RhCl adsorbed on O-precovered Rh(211) with 7.5 O atoms per nm², surface cell area 1.07 nm²
functional: rev-vdW-DF2
remark: the layer rearranges into a higher form than its reference, and a lower one may exist
shortest adsorbate-surface Rh-Rh bond length: 2.56 Å
closest Cl(ads)–Rh(surf) contact: 2.42 Å
d_Rh–Cl of the adsorbed species: 2.32 Å